DFT results

## melt-quenched amorphous InGaZnO₄ (quench rate 3 K/ps), Zn atom (neighbours O at 1.89, 1.98, 2.05 and 2.13 Å; nearest metal In at 2.83 Å; 2.56 Å from the defect) at interstitial H (charge 0; as H on metal; nearest metals Zn at 1.8 Å, Ga at 2.2 Å, Zn at 2.4 Å, Zn at 2.6 Å and Ga at 2.7 Å)
r²SCAN results
remark: a learned potential made the glass; the isotropic part lacks core polarization; this form is never the stable one in HSE06
isotropic HFCC of ⁶⁷Zn: -12.2 MHz
⁶⁷Zn hyperfine principal value (smallest in magnitude): -11.8 MHz
⁶⁷Zn hyperfine coupling Ayy (intermediate-magnitude principal value): -12.2 MHz
largest-magnitude principal component of the zinc-67 hyperfine interaction: -12.7 MHz

## CH₄ adsorbed on amorphous SiO₂ (F: 4.1 nm⁻²), coverage 0.69 per nm², intact
r2SCAN+rVV10 results
remark: one small patch, and a learned potential made the glass; the surface is metastable, as it has a lower form
shortest nonbonded H···F distance between adsorbate H and surface F: 2.53 Å
largest Δr(C–H) upon adsorption: 0.002 Å

## AlMe3 adsorbed on Si(111), with one CH3 on each top Si atom, coverage 0.87 per nm², intact
r2SCAN+rVV10 results
distortion energy of the surface on adsorption: 0.01 eV
adsorbate strain energy (distortion/interaction analysis): 0.03 eV
interaction energy of the deformed adsorbate and surface: -0.50 eV
non-local dispersion part of the adsorption energy: -0.26 eV

## the gas-phase reaction Zr(NMe2)4(OMe2) → Zr(NMe2)4 + Me2O
PBE0-D3(BJ) results
Zr-O bond length to the leaving ligand in the reactant: 2.528 Å
total Wiberg-Mayer bond index to the leaving ligand: 0.16
reciprocal of the compliance constant of the bond that breaks: 35 N/m
sum of Bader atomic charges over the leaving ligand in the reactant: 0.00 e
electronic dissociation energy with fragments kept at their geometries in the reactant: 70 kJ mol⁻¹

## reaction Al(CH3)(Cp)* → Al(Cp)* + CH3* on Al/Sc-terminated Al3Sc(111)
harmonic transition-state theory on optB88-vdW//rev-vdW-DF2 results
remark: the same calculation in rev-vdW-DF2 missed its lab check on barriers
log10(k1/s⁻¹), forward step, T = 200 °C: 4.8
log10(k1/s⁻¹), forward step, T = 300 °C: 6.2
log10(k1/s⁻¹), forward step, T = 400 °C: 7.1
log10 of the reverse rate constant in s⁻¹ at 300 °C, per site at unit coverages: 6.7

## COOH adsorbed on Rh(111) already carrying 6.0 Cl adatoms per square nanometre, 1.01 nm² cell
r2SCAN+rVV10//rev-vdW-DF2 results
remark: the same calculation in rev-vdW-DF2 missed its lab check on clean surfaces; the slab's lower magnetic state isn't used
ΔEf (vs. H₂O(g), CH₄(g), H₂(g)): 1.42 eV
change in adsorbate binding energy from the clean surface (positive = weakened, negative = strengthened): 0.21 eV

## Te-doped InAs (F-43m, 6.25% of As sites substituted, 1.1×10²¹ cm⁻³), periodic array of neutral dopants, at the undoped r2SCAN+rVV10 lattice, no spin-orbit coupling
LAK on r2SCAN geometries results
remark: not checked against measurements
energy shift of the top of the valence band on doping, with the cores of the host atoms lined up: -0.095 eV
VBM spectral weight: 99 %
projection of the VBM state onto Te: 4.9 %
shift of the conduction band minimum on doping, referenced to the host atomic cores: -0.037 eV
CBM spectral weight: 99 %
Te-projected weight of the conduction-band edge: 2.1 %

## clean Ru(0001) vs. amorphous SiO₂ with 4.1 OH/nm², initial uptake of tricarbonyl(trimethylenemethane)ruthenium after the inhibitor N,N-dimethylaniline (100 Pa; a layer with a one-molecule gap in each cell wherever it stays), precursor at 10 Pa
transition-state theory on optB88-vdW//r2SCAN+rVV10 (no better than guessing on published processes) results
remark: r2SCAN+rVV10 missed its lab check on sticking probabilities; first steps on ideal surfaces, not a film's selectivity; one patch of a glass that a learned potential made; the reference surface relaxed to a lower form; the slab has a lower form; this approach missed its lab check on selectivity; uptake on Ru(0001) may be too high
decadic logarithm of the uptake rate ratio r(Ru(0001))/r(SiO₂) at 150 °C: 4.6

## reaction CN* → C* + N* on N/Ti-terminated TiN(100)
harmonic transition-state theory on RPBE//rev-vdW-DF2 results
remark: a much lower path may exist
log10(k1/s⁻¹), forward step, T = 200 °C: -27.5
log10(k1/s⁻¹), forward step, T = 300 °C: -20.6
log10(k1/s⁻¹), forward step, T = 400 °C: -15.8
log10 of the reverse rate constant in s⁻¹ at 300 °C, per site at unit coverages: 6.5

## tetragonal polymorph of HfO₂ (P42/nmc), clamped to the polar phase's (111) plane at -3% biaxial strain, in its own lowest orientation
r²SCAN results
remark: the same calculation in r2SCAN+rVV10 missed its lab check; the tetragonal cell is distorted, and is tetragonal only on average
mean strain-clamped static permittivity, electronic plus ionic: 20.4
out-of-plane static dielectric constant (constant strain, fourfold axis ~55° from the surface normal): 11.3
smallest principal value of εr^S (static): 11.1
intermediate principal static κ at fixed strain: 16.2
largest eigenvalue of the static dielectric tensor at fixed strain: 33.7

## the reaction CO* → C* + O* on Ni(111)
RPBE//rev-vdW-DF2 results
energy barrier for the surface reaction from the adsorbed initial state: 3.11 eV
TS energy vs. gas-phase reactant: 1.63 eV

## beta-Si₃N₄ in P6₃/m, Tiᵢ, charge +2, spin 1, about S6 symmetry, nucleus: Si with 4 N at 1.72 to 1.78 Å, 3.47 Å from the atom with the most spin, mean of 6 alike
r2SCAN on HSE06 geometries results
remark: the isotropic part lacks core polarization
isotropic hyperfine constant a(²⁹Si): -5.52 MHz
anisotropic HF interaction constant b for ²⁹Si (defined by A∥ = a + 2b): -0.47 MHz

## CaF₂ in Fm3̄m, W_Ca
r2SCAN with HSE06 band edges results
remark: such peaks were too low in GaN
PL band maximum ħω_max for radiative capture of a VBM hole in charge state +1: 2.90 eV

## peroxide O-O bond arising from self-trapping of holes (net charge +2) in amorphous In-Ga-Zn-O with [In]:[Ga]:[Zn] = 4:2:3, mean over sites at the top of the valence band
HISS results
remark: a learned potential made the glass; not checked against measurements, and a related check on crystals missed
(0/2+) thermodynamic transition level below the conduction band edge: 1.90 eV
(0/2+) thermodynamic transition level above the valence band edge: 1.22 eV

## abstraction reaction IrH(CO)₄ + H → Ir(CO)₄ + H₂ in the gas phase
transition-state theory with Eckart tunneling on r2SCAN-D4//ωB97X-D3(BJ) results
remark: not checked against measurements; strong spin-orbit coupling is left out
log₁₀ of the rate coefficient in cm³ molecule⁻¹ s⁻¹ at 100 °C in the high-pressure limit: -9.1
log₁₀ of the rate coefficient in cm³ molecule⁻¹ s⁻¹ at 200 °C in the high-pressure limit: -9.2
log₁₀ of the rate coefficient in cm³ molecule⁻¹ s⁻¹ at 300 °C in the high-pressure limit: -9.3
log₁₀ of the rate coefficient in cm³ molecule⁻¹ s⁻¹ at 400 °C in the high-pressure limit: -9.4

## biaxially strained (+1.5%) clean Ge(001)-(2×1), reaction SiH2Cl2(g) → SiH2Cl* + Cl* (dissociative adsorption; the two halves go to facing atoms of two dimer rows) at whichever two nearby dimer atoms give the lowest path (bare Ge and bare Ge), 2.64 nm² cell
r2SCAN+rVV10 results
remark: this method missed its lab check on barriers
energy barrier measured from the adsorbed state: 0.01 eV
TS energy vs. separated reactants: -0.54 eV
backward reaction barrier: 0.66 eV
overall kinetic barrier (largest cumulative energy climb between any state and a later one): 0.01 eV